DFT results

Task: estimate the MS-B86bl result for Au3C [R-3m].
Answer: heat of formation 0.84 eV atom⁻¹

Q: What does RPA@r2SCAN give for Ag2In2Sb (silver indium antimonide) [P-3m1]?
A: The heat of formation is 0.10 eV atom⁻¹.

Q: What does HSE give for MgAgBi [P4/nmm]?
A: The heat of formation is -0.18 eV atom⁻¹.

Task: estimate the MACE-MPA-0 (machine-learned potential) result for the Hf-Pd compound Hf8Pd [I4/mmm].
Answer: heat of formation -0.06 eV atom⁻¹